Calculated properties

With r²SCAN on r²SCAN+rVV10 geometries, we obtain for the reaction Zr-O + H2O → Zr-OH + H-O of one molecule with one Zr-O bond in amorphous ZrSiO4 (at one 2.12 Å bond picked as typical, with the attacked Zr bonded to 7 O, and the leaving O to 3 Zr at angles of 109° and 132° to the bond) (remark: the same calculation in r2SCAN+rVV10 missed its lab check on reaction energies; a learned potential made the glass; other bonds change too; the search is unsure in glasses with a metal; the attacked bond doesn't fully break; includes a lasting rearrangement of the glass) a reaction energy (from the free gas and the empty glass, negative if favourable) of 0.36 eV.
Calculations on the reaction [CHO2]* + Hf(NMe2)4 → NMe2* + [CHO2]Hf(NMe2)3* (Hf(NMe2)4 = tetrakis(dimethylamido)hafnium) at a full inhibitor layer of HCOOH (bound by HCOOH → CHO2* + ½ H2; 6.7 per nm²) on clean Cu(111) (surface cell area 1.48 nm²) with rev-vdW-DF2//r²SCAN+rVV10 (remark: not checked against measurements; other bonds change too) yield a reaction energy (from the separated reactants to the adsorbed products) of -1.47 eV.
With optB88-vdW//rev-vdW-DF2, we obtain for the elementary step CF3C(O)O* + * → CF3CO* + O* on Rh(211) (remark: not checked against measurements) a reaction energy (each species adsorbed separately) of 0.27 eV.
Calculations on the reaction WO2Cl2* + AlH3* → AlH3Cl* + WO2Cl* on W(110) with optB88-vdW//rev-vdW-DF2 (remark: this method puts whole depositions too far uphill; a pose with a barely broken bond is lower) yield a reaction energy (each species adsorbed separately) of -0.63 eV.
With RPBE//rev-vdW-DF2, we obtain for the reaction CH3C* → CH2C* + H* on Ni/Si-terminated NiSi(111) (remark: not checked against measurements) a reaction energy (each species adsorbed separately) of -0.15 eV.
Calculations on the etch step *Ni + *F → NiF(g) (the Ni is an adatom, and takes F from the terrace) on NiAl(110) with 1.1 F per nm² on its terrace (0.92 nm² cell) with RPBE//r²SCAN+rVV10 (remark: not checked against measurements; another form of the site takes a further ligand with no barrier; the open-shell product is less sure) yield a reaction energy (to the separated products) of 3.26 eV.
Calculations on the reaction Ga(CH3)2* + H* → GaCH3* + CH4(g) (elimination from an adsorbed fragment; the group's CH3 leaves with the other site's H) at two bonded surface atoms (Ga-H and N-Ga(CH3)2) on otherwise unpassivated GaN(10-10) surface (1.32 nm² supercell) with r²SCAN+rVV10 (remark: not checked against measurements) yield a reaction energy (to the separated products) of 0.87 eV, a reaction energy (to the adsorbed products, before desorption) of 0.58 eV and a desorption energy of the gaseous product of 0.28 eV.
Calculations on H loss from adsorbed cyclo[CH(SiH3)CHCHCHCH] to give adsorbed cyclo[CH(SiH2)CHCHCHCH] and adsorbed H on Sc/Si-terminated ScSi(010) (axes ordered c < a < b) with r²SCAN+rVV10//rev-vdW-DF2 (remark: not checked against measurements; the program warned about an electronic state) yield a reaction energy (each species adsorbed separately) of -0.12 eV.
Calculations on the surface dissociation step Al(C2H5)3Cl* + * → Al(C2H5)3* + Cl* on Al/Co-terminated CoAl(110) with optB88-vdW//rev-vdW-DF2 (remark: this method puts whole depositions too far uphill) yield a reaction energy (each species adsorbed separately) of -0.50 eV.
With r²SCAN+rVV10, we obtain for the reaction H* + H* → H2(g) (recombinative desorption) at two bonded surface atoms (Si-H and C-H) on H-saturated 4H-SiC(11-20) (1.07 nm² supercell) (remark: not checked against measurements) a reaction energy (to the separated products) of 3.05 eV, a reaction energy (to the adsorbed products, before desorption) of 2.97 eV and a desorption energy of the gaseous product of 0.08 eV.
Calculations on the reaction CHOH* → CH* + OH* on Si-terminated hexagonal MoSi2(10-11) with RPBE//rev-vdW-DF2 (remark: not checked against measurements) yield a reaction energy (each species adsorbed separately) of -1.18 eV.
With HSE06-D3(BJ)//r²SCAN+rVV10, we obtain for the reaction O-SiH2I* + NH2 → O-SiHI* + NH3 (hydrogen abstraction by a radical; following O-H* + SiH2I2 → O-SiH2I* + HI; the grafted Si is bonded to one O of the surface) on α-cristobalite SiO2(101) with 4.9 single silanols per nm² (1.63 nm² cell) (remark: not checked against measurements) a reaction energy (from the separated reactants to the separated products) of -0.98 eV, a reaction energy (from the separated reactants to the adsorbed products, before desorption) of -1.65 eV and a desorption energy of the gaseous product of 0.67 eV.
With rev-vdW-DF2//r²SCAN+rVV10, we obtain for the reaction aniline → NHPh* + H* (by N-H scission) on bare Co(0001) (0.84 nm² cell) (remark: not checked against measurements) a reaction energy (from the separated reactants to the adsorbed products, with the surface annealed) of -1.84 eV.
Calculations on the etch step F(g) → F (on the site's own Ge), with the surface's Ge-F parted (the first reaction of F• near the Ge-Si back bond of (*Si)GeF3; once the site has reacted with 2 F2) on (100)-(2×1) Si0.5Ge0.5 with one F on each dimer atom (starting geometry around one Ge atom: Ge-F bonds of 1.70, 1.74 and 1.75 Å, Ge-Si bond of 2.38 Å, in a cell of 1.22 nm²) with RPBE//r²SCAN+rVV10 (remark: not checked against measurements; its electronic state is in doubt; one random arrangement of the alloy) yield a reaction energy (from the separated reactants to the product) of -3.35 eV.
Calculations on the reaction CHCC* → CH* + C2* on Si-terminated CoSi2(111) with optB88-vdW//rev-vdW-DF2 (remark: not checked against measurements) yield a reaction energy (each species adsorbed separately) of 0.83 eV.
With optB88-vdW//rev-vdW-DF2, we obtain for N2H4* → 2 NH2* on F-precovered Mo(110) (7.1 F/nm²) (supercell area of 1.12 nm²) (remark: not checked against measurements; the layer rearranges into a higher form than its reference, and a lower one may exist) a reaction energy (each species adsorbed separately) of -2.09 eV.
With optB88-vdW//rev-vdW-DF2, we obtain for the reaction EtCpH* → (EtCp)* + H* on Ir(111) (EtCpH: 1-ethylcyclopentadiene) (remark: not checked against measurements) a reaction energy (each species adsorbed separately) of -0.33 eV.
Calculations on the reaction Rh(CO)* → Rh* + CO* on Al/Rh-terminated RhAl(110) with optB88-vdW//rev-vdW-DF2 (remark: this method puts whole depositions too far uphill) yield a reaction energy (each species adsorbed separately) of 0.18 eV.
With r²SCAN+rVV10//rev-vdW-DF2, we obtain for the fragmentation of adsorbed CHNH2 into NH2 and CH adspecies on Si-terminated NiSi2(111) (remark: not checked against measurements) a reaction energy (each species adsorbed separately) of -0.36 eV.
Calculations on the reaction O-H* + HfCpCl3 → O-HfCl3* + CpH (HfCpCl3 = trichloro(cyclopentadienyl)hafnium) on amorphous HfO2 with 6.7×10¹⁴ OH/cm² (surface cell area 1.19 nm²) with r²SCAN+rVV10 (remark: not checked against measurements; one patch of a glass that a learned potential made) yield a reaction energy (from the separated reactants to the adsorbed products) of -1.73 eV, a reaction energy (from the separated reactants to the separated products) of -1.42 eV and a desorption energy of the gaseous product of 0.31 eV.
With r²SCAN on r²SCAN+rVV10 geometries, we obtain for the reaction Si-H + HF → Si-F + H2 of one molecule with one Si-H bond in a-SiC:H (42 at.% H, Si40C44H60) (mean value for 3 representative bonds) (remark: the same calculation in r2SCAN+rVV10 missed its lab check on reaction energies; the glass is a bond-switching model) a reaction energy (from the free gas and the empty glass, with the by-product removed to the gas, negative if favourable) of -1.30 eV.
With r²SCAN+rVV10, we obtain for the reaction MoCl5 → MoCl4* + Cl* at a full inhibitor layer of trimethoxy(propyl)silane (bound by Si(nPr)(OMe)3 + H* → SiC5H13O2* + CH4O; 2.0 per nm²) on amorphous TiO2 with 4.1×10¹⁴ OH/cm² (surface cell area 1.46 nm²) (remark: not checked against measurements; one patch of a glass that a learned potential made) a reaction energy (from the separated reactants to the adsorbed products) of -1.45 eV.
With r²SCAN on r²SCAN+rVV10 geometries, we obtain for the reaction Si-O + H2 → Si-H + H-O of one molecule with one Si-O bond in organosilicate glass (SiCOH) in porous form (methyl:Si = 2:3, cell formula Si27C18O45H54) (for one representative 1.63 Å Si–O bond, attacked Si coordinated by 3 O and 1 C, leaving O by 2 Si, Si–O–Si angle 133°) (remark: the same calculation in r2SCAN+rVV10 missed its lab check on reaction energies; the glass is a bond-switching model) a reaction energy (from the free gas and the empty glass, negative if favourable) of 1.33 eV.
With RPBE//rev-vdW-DF2, we obtain for the reaction CN* → C* + N* on Ni-terminated δ-Ni2Si(100) (axes b < a < c) (remark: not checked against measurements) a reaction energy (each species adsorbed separately) of 1.73 eV.
With ωB97M-V//r²SCAN+rVV10 with a CCSD(T) cluster correction, we obtain for the reaction SiH2Cl* → SiH* + HCl(g) (elimination from an adsorbed fragment; the group's Cl leaves with one of its own H atoms) at two bonded surface atoms (Ge-SiH2Cl and Ge-H) on hydrogen-passivated germanium (110) surface outside the reaction site (1.36 nm² supercell) (remark: not checked against measurements) a reaction energy (to the separated products) of 3.05 eV, a reaction energy (to the adsorbed products, before desorption) of 2.86 eV and a desorption energy of the gaseous product of 0.19 eV.
With rev-vdW-DF2, we obtain for the reaction Ru(PF2)(PF3)2* → Ru(PF2)(PF3)* + PF3* on Ru(0001) (remark: this method puts whole depositions too far uphill) a reaction energy (each species adsorbed separately) of -0.26 eV.
With optB88-vdW//rev-vdW-DF2, we obtain for the reaction Al(N(CH3)2)2Cl* → Al(N(CH3)2)Cl* + N(CH3)2* on Al-terminated θ-CuAl2(001) (remark: this method puts whole depositions too far uphill) a reaction energy (each species adsorbed separately) of 0.27 eV.
With RPBE//rev-vdW-DF2, we obtain for the surface dissociation step CH3F* + * → CH3* + F* on Co/Si-terminated CoSi(100) (remark: not checked against measurements) a reaction energy (each species adsorbed separately) of -1.60 eV.
Calculations on the reaction O-H* + MoO2Br2 → O-MoOBr2(OH)* on W native oxide, modeled as a-WO3 with 4.1 OH/nm² (surface cell area 1.46 nm²) with HSE06-D3(BJ)//r²SCAN+rVV10 (remark: not checked against measurements; includes a surface proton's move; one patch of a glass that a learned potential made) yield a reaction energy (from the separated reactants to the adsorbed products, with the surface annealed) of -0.75 eV.
With r²SCAN+rVV10, we obtain for the reaction Si-O + H2O → Si-OH + H-O of one molecule with one Si-O bond in phosphosilicate glass (PSG) with P:Si = 1:8 (Si32P4O74 model) (local geometry of one site picked for a low-energy final state: 1.65 Å bond from the attacked Si (4 O ligands) to the leaving O (bound to 1 P and 1 Si, 130° apart)) (remark: this method missed its lab check on reaction energies; the glass is a bond-switching model) a reaction energy (from the free gas and the empty glass, negative if favourable) of -0.87 eV.
Calculations on the surface dissociation step AlHI* + * → AlH* + I* on Al/Sc-terminated Al3Sc(111) with r²SCAN+rVV10//rev-vdW-DF2 (remark: this method puts whole depositions too far uphill) yield a reaction energy (each species adsorbed separately) of -0.20 eV.
Calculations on Ti(CH3)2(a) → Ti(CH2)(CH3)(a) + H(a) on the Si-terminated (111) face of TiSi2, Strukturbericht C54 with optB88-vdW//rev-vdW-DF2 (remark: this method puts whole depositions too far uphill) yield a reaction energy (each species adsorbed separately) of 0.05 eV.